Q: What does DFT (PBEsol) give for the (010) surface of Na2AgCl3 (Immm) (11.1 Å film)?
A: The E$_{surf}$ is 0.16 J/m².

Q: What does MACE-MPA-0 (machine-learned potential) give for Hf$_6$CN$_5$ (C2/m)?
A: The compression modulus is 278 GPa.

Q: What does DFT (r2SCAN) give for a neutral vacant Sc site (Va$_{\mathrm{Sc}}$) in Sc$_3$CuZn$_3$Si$_2$ (P31m) (27-atom supercell)?
A: The average displacement of first-nearest-neighbor atoms away from the defect site is -0.029 Å and the largest displacement of a host atom is 0.080 Å.

Task: estimate the DFT (r2SCAN) result for Hf-site Ca (Ca$_{\mathrm{Hf}}$) (4-fold site) in Hf$_3$Ge$_2$ (P4/mbm) (1 of 18 replaced).
Answer: lattice constant a 7.152 Å, unit-cell edge length c 3.719 Å, mean dopant–neighbour distance over the 4 closest atoms 2.835 Å and change in cell volume per atom 1.428 %

Task: estimate the DFT (PBEsol) result for a (110) film of NiFe (about 9 Å thick ({100} on the underlying cubic axes), with Ru for the outermost Fe).
Answer: mean NN distance 2.450 Å, thickness d from the bottommost to the topmost atom 7.117 Å and nearest-neighbor distance between a substituted site and the rest of the film 2.494 Å

Q: What does DFT-LDA give for S-site Sb (Sb$_{\mathrm{S}}$) (site 1 of 3) in In$_2$S$_3$ (I4$_1$/amd) (1 of 24 replaced) (remark: doubtful)?
A: The total spin magnetic moment of the cell is 0.096 μ_B and the max. atomic spin moment m$_s$ is 0.051 μ_B.

Q: What does DFT (PBEsol) give for As-site Te (Te$_{\mathrm{As}}$) (site 5 of 6) in Ga$_2$AlB$_3$As$_6$ (P1) (1 of 24 replaced) (remark: doubtful: it relaxed to a cell whose proportions differ from the given one's by over 8%)?
A: The energy of substitution is 1.30 eV.

Task: estimate the vdW-DF-cx result for BaCd$_2$ (Imma).
Answer: near-Fermi-level density of states (DOS, window half-width ≈ 0.4 eV) 0.765 states/eV per atom

Task: estimate the N12-SX result for the (010) surface of Si (P21/m) (5.8 Å film, hydrogen-capped).
Answer: theoretical lowest direct band-gap energy E$_{dir}$ 3.223 eV
Measurements on bulk Si (Fd-3m) find a smallest direct gap of 3.5 eV (single crystal, approximate).

Task: estimate the hybrid DFT (HSE06) result for the Co$_4$Pt$_5$Ni(110) surface (P4/mmm) (slab thickness = 7.5 Å).
Answer: theoretical E$_g$ 0.00 eV

Task: estimate the DFT (r2SCAN) result for MgCd5Y3Ag3 (Imm2).
Answer: compression modulus 69 GPa

Q: What does sX-LDA give for the In$_3$Al$_2$P$_3$As$_2$(100) surface (Imm2) (slab thickness = 4.1 Å)?
A: The electron affinity χ is 3.74 eV.

Task: estimate the DFT (PBEsol) result for L12 Ni$_3$Ge.
Answer: near-Fermi-level density of states (DOS, window half-width ≈ 0.4 eV) 0.694 states/eV per atom

Q: What does hybrid DFT (HSE06) give for the (0001) surface of cesium hexachlorocerate(IV) (No. 164) (6.0 Å thin film)?
A: The theoretical lowest direct band-gap energy E$_{dir}$ is 3.547 eV.

Q: What does MACE-MPA-0 (machine-learned potential) give for CoAg$_3$Zn$_4$ (P4/mmm)?
A: The formation energy per atom is -0.03 eV/atom.

Task: estimate the DFT (r2SCAN) result for WMo$_3$S$_2$Se$_6$ (Pm).
Answer: theoretical maximum bandgap in the neighbourhood of the Fermi energy 1.008 eV and theoretical HOMO-LUMO energy gap ΔE$_{HL}$ 1.008 eV